According to r2SCAN+rVV10//rev-vdW-DF2, SiH3N(CH3)2(a) → SiH2N(CH3)2(a) + H(a) on the Si-terminated (110) face of Mo3Si (remark: the same calculation in rev-vdW-DF2 missed its lab check; the top lies below the separated reactants or products) has a forward barrier E_a,fwd, referenced to the adsorbed reactant of 0.16 eV and a transition-state energy relative to the gas-phase reactant of -2.30 eV. According to ωB97M-V//ωB97X-D3(BJ), gaseous SnF4(SMe2) (name: (dimethyl sulfide)tetrafluorotin) (remark: not checked against measurements) has a vertical IE of 10.88 eV, an adiabatic ionization potential (cation consists of loosely bound fragments) of 9.28 eV, an electron affinity (vertical) of 0.40 eV, an electron affinity E(optimized neutral) − E(optimized anion) of 1.81 eV and a vertical photodetachment energy of the anion of 3.20 eV.